harmonic transition-state theory on optB88-vdW//rev-vdW-DF2 gives CH2F2* → CHF2* + H* on Rh(111) (remark: the same calculation in rev-vdW-DF2 missed its lab check on barriers) a log10 of the forward rate coefficient in s⁻¹ at 200 °C of 5.2, a log10 of the forward rate coefficient in s⁻¹ at 300 °C of 6.4, a log10 of the forward rate coefficient in s⁻¹ at 400 °C of 7.2, a log10 of the reverse rate constant in s⁻¹ at 300 °C, per site at unit coverages of 4.9 and a log10 of the reaction probability per gas-surface collision at 300 °C of -6.1. harmonic transition-state theory on optB88-vdW//rev-vdW-DF2 predicts that the decomposition of adsorbed cyclo[C(CCH)CCHCHCHCH] to adsorbed cyclo[C(C)CCHCHCHCH] and adsorbed CH on Mo(110) (remark: the same calculation in rev-vdW-DF2 missed its lab check on barriers) has a log10 of the forward rate coefficient in s⁻¹ at 200 °C of 1.8, a log10 of the forward rate coefficient in s⁻¹ at 300 °C of 3.8, a log10 of the forward rate coefficient in s⁻¹ at 400 °C of 5.2 and a log10 of the reverse rate constant in s⁻¹ at 300 °C, per site at unit coverages of 2.4. harmonic transition-state theory on rev-vdW-DF2 predicts that the decomposition of chemisorbed or physisorbed SiH2Cl2 to surface-bound SiH2Cl and Cl on Ni/Si-terminated NiSi(111) (remark: this method missed its lab check on barriers; the saddle is mainly another motion than the bond's breaking; further bonds break past the saddle) has a log10 of the forward rate coefficient in s⁻¹ at 200 °C of 8.8, a log10 of the forward rate coefficient in s⁻¹ at 300 °C of 9.3, a log10 of the forward rate coefficient in s⁻¹ at 400 °C of 9.7, a log10 of the reverse rate constant in s⁻¹ at 300 °C, per site at unit coverages of -1.9 and a log10 of the reaction probability per gas-surface collision at 300 °C of -3.2. harmonic transition-state theory on rev-vdW-DF2 gives the reaction cyclo[C(CH2CH3)CH2CH2CHCH]* → EtCpH* + H* on Si-terminated CoSi2(111) (EtCpH: 1-ethylcyclopentadiene) (remark: this method missed its lab check on barriers) a log10 of the forward rate coefficient in s⁻¹ at 200 °C of 5.4, a log10 of the forward rate coefficient in s⁻¹ at 300 °C of 6.8, a log10 of the forward rate coefficient in s⁻¹ at 400 °C of 7.7 and a log10 of the reverse rate constant in s⁻¹ at 300 °C, per site at unit coverages of 8.2. harmonic transition-state theory on rev-vdW-DF2 gives the reaction H2* + Cl* → HCl* + H* on Si/Ti-terminated C54-TiSi2(131) (axes a < b < c) (remark: this method missed its lab check on barriers; freeing the products takes more than this barrier; a reactant or product has no intact minimum) a common logarithm of the rate constant of the forward reaction in s⁻¹ per site, at 200 °C and unit coverages of -4.0, a common logarithm of the rate constant of the forward reaction in s⁻¹ per site, at 300 °C and unit coverages of -1.3 and a common logarithm of the rate constant of the forward reaction in s⁻¹ per site, at 400 °C and unit coverages of 0.6. harmonic transition-state theory on rev-vdW-DF2 gives the reaction C6H6* → cyclo[CCHCHCHCHCH]* + H* on Si-terminated hexagonal MoSi2(10-11) (remark: this method missed its lab check on barriers) a log10 of the forward rate coefficient in s⁻¹ at 200 °C of 2.9, a log10 of the forward rate coefficient in s⁻¹ at 300 °C of 4.5, a log10 of the forward rate coefficient in s⁻¹ at 400 °C of 5.7, a log10 of the reverse rate constant in s⁻¹ at 300 °C, per site at unit coverages of 2.4 and a log10 of the reaction probability per gas-surface collision at 300 °C of -6.5. harmonic transition-state theory on rev-vdW-DF2 predicts that the reaction Mo(NH3)(CO)4* → Mo(NH3)(CO)3* + CO* on Mo/N-terminated β-Mo2N(001) (remark: this method missed its lab check on barriers; only an estimate, as no saddle converged) has a log10 of the forward rate coefficient in s⁻¹ at 200 °C of 8.5, a log10 of the forward rate coefficient in s⁻¹ at 300 °C of 9.1, a log10 of the forward rate coefficient in s⁻¹ at 400 °C of 9.5 and a log10 of the reverse rate constant in s⁻¹ at 300 °C, per site at unit coverages of 7.3. harmonic transition-state theory on optB88-vdW//rev-vdW-DF2 gives C2(ads) → 2 C(ads) on TaSi2(10-12) (Si termination) (remark: the same calculation in rev-vdW-DF2 missed its lab check on barriers; the saddle has no imaginary mode on a rigid slab) a log10 of the forward rate coefficient in s⁻¹ at 200 °C of 0.5, a log10 of the forward rate coefficient in s⁻¹ at 300 °C of 2.7 and a log10 of the forward rate coefficient in s⁻¹ at 400 °C of 4.3. harmonic transition-state theory on r²SCAN+rVV10//rev-vdW-DF2 gives the reaction HCOOH* + F* → HCOO* + HF* on Ir(111) (remark: the same calculation in rev-vdW-DF2 missed its lab check on barriers; a lower minimum lies just before the saddle) a common logarithm of the rate constant of the forward reaction in s⁻¹ per site, at 200 °C and unit coverages of 13.0, a common logarithm of the rate constant of the forward reaction in s⁻¹ per site, at 300 °C and unit coverages of 13.1 and a common logarithm of the rate constant of the forward reaction in s⁻¹ per site, at 400 °C and unit coverages of 13.1. harmonic transition-state theory on rev-vdW-DF2 gives the ALD surface step Hf(N(CH3)2)(NH)* → Hf(NH)* + N(CH3)2* on the Hf/N-terminated HfN(100) slab (remark: this method missed its lab check on barriers; the program warned about an electronic state) a log10 of the forward rate coefficient in s⁻¹ at 200 °C of -0.7, a log10 of the forward rate coefficient in s⁻¹ at 300 °C of 1.6, a log10 of the forward rate coefficient in s⁻¹ at 400 °C of 3.3 and a log10 of the reverse rate constant in s⁻¹ at 300 °C, per site at unit coverages of 9.0. harmonic transition-state theory on RPBE//rev-vdW-DF2 gives H loss from cyclo[C(CH2CH3)CH2CH2CHCHCH]* to the surface, giving cyclo[C(CH2CH3)CH2CHCHCHCH]* + H*, on Ru(10-15) a log10 of the forward rate coefficient in s⁻¹ at 200 °C of 9.1, a log10 of the forward rate coefficient in s⁻¹ at 300 °C of 9.7, a log10 of the forward rate coefficient in s⁻¹ at 400 °C of 10.2, a log10 of the reverse rate constant in s⁻¹ at 300 °C, per site at unit coverages of 7.2 and a log10 of the reaction probability per gas-surface collision at 300 °C of 0.0. harmonic transition-state theory on r²SCAN+rVV10//rev-vdW-DF2 gives Co(CO)(NO)* dissociation into Co(CO)* and NO* on the Al/Co-terminated CoAl(110) surface (remark: the same calculation in rev-vdW-DF2 missed its lab check on barriers; the energy of spin polarization is rev-vdW-DF2's; the saddle has no imaginary mode on a rigid slab; may be too high, as its change with spin is borrowed; the slab's lower magnetic state isn't used) a log10 of the forward rate coefficient in s⁻¹ at 200 °C of 6.3, a log10 of the forward rate coefficient in s⁻¹ at 300 °C of 7.5, a log10 of the forward rate coefficient in s⁻¹ at 400 °C of 8.3 and a log10 of the reverse rate constant in s⁻¹ at 300 °C, per site at unit coverages of 11.4. harmonic transition-state theory on r²SCAN+rVV10//rev-vdW-DF2 predicts that the reaction Ti(C2H4)Cl3* → TiCl3* + C2H4* on Al-terminated Al3Ti(110) (remark: the same calculation in rev-vdW-DF2 missed its lab check on barriers) has a log10 of the forward rate coefficient in s⁻¹ at 200 °C of 6.0, a log10 of the forward rate coefficient in s⁻¹ at 300 °C of 7.3 and a log10 of the forward rate coefficient in s⁻¹ at 400 °C of 8.2. harmonic transition-state theory on RPBE//rev-vdW-DF2 gives the decomposition of chemisorbed or physisorbed Al(C2H5)3F to surface-bound Al(C2H5)3 and F on Al/Ir-terminated IrAl(110) (remark: a bond is so stretched that an adsorbate may be little more than its pieces) a log10 of the forward rate coefficient in s⁻¹ at 200 °C of 1.5, a log10 of the forward rate coefficient in s⁻¹ at 300 °C of 3.6, a log10 of the forward rate coefficient in s⁻¹ at 400 °C of 5.1 and a log10 of the reverse rate constant in s⁻¹ at 300 °C, per site at unit coverages of 2.2. harmonic transition-state theory on r²SCAN+rVV10//rev-vdW-DF2 gives the elementary step CH3N* + * → CH3* + N* on Mo3Si(110) with Si termination (remark: the same calculation in rev-vdW-DF2 missed its lab check on barriers) a log10 of the forward rate coefficient in s⁻¹ at 200 °C of -6.4, a log10 of the forward rate coefficient in s⁻¹ at 300 °C of -2.9, a log10 of the forward rate coefficient in s⁻¹ at 400 °C of -0.5 and a log10 of the reverse rate constant in s⁻¹ at 300 °C, per site at unit coverages of -2.4. harmonic transition-state theory on r²SCAN+rVV10//rev-vdW-DF2 predicts that the decomposition of adsorbed Ni(cyclo[CCHCHCHCH])(NO) to adsorbed Ni(NO) and adsorbed cyclo[CCHCHCHCH] on the Al/Ni termination of NiAl(110) (remark: the same calculation in rev-vdW-DF2 missed its lab check on barriers; the barrier may be too low, as DFT didn't follow the whole path; DFT didn't follow the whole path) has a log10 of the forward rate coefficient in s⁻¹ at 200 °C of -4.6, a log10 of the forward rate coefficient in s⁻¹ at 300 °C of -1.4, a log10 of the forward rate coefficient in s⁻¹ at 400 °C of 0.8 and a log10 of the reverse rate constant in s⁻¹ at 300 °C, per site at unit coverages of 4.9. harmonic transition-state theory on r²SCAN+rVV10//rev-vdW-DF2 gives the conversion of NH3* + I* to NH2* + HI* on the N termination of ε-TaN(10-11) (remark: the same calculation in rev-vdW-DF2 missed its lab check on barriers) a common logarithm of the rate constant of the forward reaction in s⁻¹ per site, at 200 °C and unit coverages of -11.2, a common logarithm of the rate constant of the forward reaction in s⁻¹ per site, at 300 °C and unit coverages of -7.1, a common logarithm of the rate constant of the forward reaction in s⁻¹ per site, at 400 °C and unit coverages of -4.2 and a log10 of the reverse rate constant in s⁻¹ at 300 °C, per site at unit coverages of 4.4. harmonic transition-state theory on r²SCAN+rVV10//rev-vdW-DF2 gives the reaction Al(C2H5)3Cl* + RuCl3* → Al(C2H5)2Cl* + Ru(C2H5)Cl3* on Al-terminated RuAl(100) (remark: the same calculation in rev-vdW-DF2 missed its lab check on barriers; a pose with a barely broken bond is lower; a bond is so stretched that an adsorbate may be little more than its pieces; close to its periodic image, so may depend on the cell's size; the barrier may be far too high, as the path may not begin at the reactant's lowest pose; only an estimate, as no saddle converged) a common logarithm of the rate constant of the forward reaction in s⁻¹ per site, at 200 °C and unit coverages of 1.7, a common logarithm of the rate constant of the forward reaction in s⁻¹ per site, at 300 °C and unit coverages of 3.1 and a common logarithm of the rate constant of the forward reaction in s⁻¹ per site, at 400 °C and unit coverages of 4.2. harmonic transition-state theory on r²SCAN+rVV10//rev-vdW-DF2 gives the reaction C2H4* → 2 CH2* on Si-terminated MnP-type RhSi(011) (axes b < a < c) (remark: the same calculation in rev-vdW-DF2 missed its lab check on barriers) a log10 of the forward rate coefficient in s⁻¹ at 200 °C of -5.4, a log10 of the forward rate coefficient in s⁻¹ at 300 °C of -2.1, a log10 of the forward rate coefficient in s⁻¹ at 400 °C of 0.2, a log10 of the reverse rate constant in s⁻¹ at 300 °C, per site at unit coverages of 1.3 and a log10 of the reaction probability per gas-surface collision at 300 °C of -9.2. harmonic transition-state theory on optB88-vdW//rev-vdW-DF2 predicts that the reaction AlH(acac)* → Al(acac)* + H* on Al-terminated θ-CuAl2(001) (acac: acetylacetonate) (remark: the same calculation in rev-vdW-DF2 missed its lab check on barriers; the surface itself rearranges) has a log10 of the forward rate coefficient in s⁻¹ at 200 °C of 1.8, a log10 of the forward rate coefficient in s⁻¹ at 300 °C of 3.8, a log10 of the forward rate coefficient in s⁻¹ at 400 °C of 5.2 and a log10 of the reverse rate constant in s⁻¹ at 300 °C, per site at unit coverages of 9.1. harmonic transition-state theory on RPBE//rev-vdW-DF2 predicts that the reaction CHNC(CH3)NC* → CNC(CH3)NC* + H* on Co/Si-terminated CoSi(100) has a log10 of the forward rate coefficient in s⁻¹ at 200 °C of 9.4, a log10 of the forward rate coefficient in s⁻¹ at 300 °C of 10.2, a log10 of the forward rate coefficient in s⁻¹ at 400 °C of 10.7 and a log10 of the reverse rate constant in s⁻¹ at 300 °C, per site at unit coverages of 8.8. harmonic transition-state theory on RPBE//rev-vdW-DF2 gives the reaction CH3CH* → CH3* + CH* on Al-terminated γ-TiAl(110) a log10 of the forward rate coefficient in s⁻¹ at 200 °C of -0.6, a log10 of the forward rate coefficient in s⁻¹ at 300 °C of 1.9, a log10 of the forward rate coefficient in s⁻¹ at 400 °C of 3.6 and a log10 of the reverse rate constant in s⁻¹ at 300 °C, per site at unit coverages of -1.7. harmonic transition-state theory on r²SCAN+rVV10//rev-vdW-DF2 gives the reaction AlH2(N(CH3)2)* → AlH(N(CH3)2)* + H* on W(110) (remark: the same calculation in rev-vdW-DF2 missed its lab check on barriers) a log10 of the forward rate coefficient in s⁻¹ at 200 °C of 12.7, a log10 of the forward rate coefficient in s⁻¹ at 300 °C of 12.7, a log10 of the forward rate coefficient in s⁻¹ at 400 °C of 12.8, a log10 of the reverse rate constant in s⁻¹ at 300 °C, per site at unit coverages of 10.6 and a log10 of the reaction probability per gas-surface collision at 300 °C of 0.0. harmonic transition-state theory on rev-vdW-DF2 gives the reaction Si3H8* + Cl* → SiH3SiH2SiH2* + HCl* on Si-terminated PtSi(011) (axes b < a < c) (remark: this method missed its lab check on barriers) a common logarithm of the rate constant of the forward reaction in s⁻¹ per site, at 200 °C and unit coverages of -1.0, a common logarithm of the rate constant of the forward reaction in s⁻¹ per site, at 300 °C and unit coverages of 1.2, a common logarithm of the rate constant of the forward reaction in s⁻¹ per site, at 400 °C and unit coverages of 2.8 and a log10 of the reverse rate constant in s⁻¹ at 300 °C, per site at unit coverages of 5.6.